Cr2InCl6 (P-31m), (11-20) surface, 12.4 Å film / r2SCAN / magnetization M: 0.78 μB per atom
Zn2AlIn2MnS8 (C2/m) / HSE06 / magnetization M: 0.29 μB per atom
rhombohedral Mn<sub>4</sub>CoTe<sub>6</sub> (R-3) / r2SCAN / magnetization M: 1.73 μB per atom
monoclinic FeCo<sub>2</sub>Se<sub>4</sub> (C2/m) / PBEsol / magnetization M: 0.19 μB per atom
Ru2CoCu (P-6m2), (11-20) surface, 6.5 Å film / HSE06 / magnetization M: 1.22 μB per atom
trigonal MnIr<sub>3</sub>Al<sub>2</sub> (P-3m1) / SCAN+rVV10 / magnetization M: 0.69 μB per atom
Bi<sub>2</sub>InSbTe<sub>6</sub>, (010) thin film, about 10 Å thick (on the ordered crystal's own axes), with V for the outermost Sb / MGGAC / magnetization M: 0.21 μB per atom
(100) monoclinic MgMnBi<sub>2</sub>S<sub>4</sub>Br<sub>2</sub> surface (C2/m), 12.5 Å film / PBEsol (remark: not the ground state) / magnetization M: 0.50 μB per atom